| compound | symmetry | case | theory | remark | result |
|---|---|---|---|---|---|
| monoclinic HfO2 | - | Rh incorporated on the Hf sublattice (Rh_{Hf}), N↑ − N↓ equivalent to 1 μB at q = 0 and 0 μB at q = -1 | DD-r2SCAN | such values missed their lab check | vertical emission energy if radiative (electron capture at charge 0) 3.54 eV; vertical photoionization energy (electron release from charge -1) 5.20 eV |
| monoclinic ZrO2 | P21/c | Te on O's site, on the O site with 3 Zr neighbours at a mean 2.09 Å, net spin 0 μB at charge +2 and 1 μB at charge +1, in a metastable form at charge +1 | DD-r2SCAN | it has rearranged away from the named sites; one charge is never the lowest (negative U); such values missed their lab check | vertical emission energy if radiative (electron capture at charge +2) 0.74 eV; vertical photoionization energy (electron release from charge +1) 3.98 eV |